Calculated properties

We ran the study of a defect (r²SCAN, against HSE06's band edges) on the In_Cd defect in CdZn₃Se₄ (space group P4̄3m) and found that its defect formation energy E_f (EF at midgap, most favorable chemical potentials) is -0.25 eV. We ran the study of a defect (r²SCAN, against HSE06's band edges) on Pd on Al's site in wurtzite AlN (space group P63mc) and found that its defect formation energy E_f (EF at midgap, most favorable chemical potentials) is 5.30 eV, its defect-related photoluminescence (PL) peak energy is 2.26 eV and its classical energy barrier to non-radiative capture at the defect is 2.32 eV. We ran the study of a defect (r²SCAN, against HSE06's band edges) on interstitial Cu in zinc-blende InP (space group F-43m) and found that its defect formation energy E_f (EF at midgap, most favorable chemical potentials) is 0.95 eV. We ran the study of a defect (r²SCAN, against HSE06's band edges, with one trapped carrier's self-interaction removed) on the Sb_Zr defect in Zr₂ON₂ (space group C2/m) and found that its defect formation energy E_f (EF at midgap, most favorable chemical potentials) is 2.04 eV, its defect-related photoluminescence (PL) peak energy is 1.69 eV and its classical energy barrier to non-radiative capture at the defect is 0.99 eV.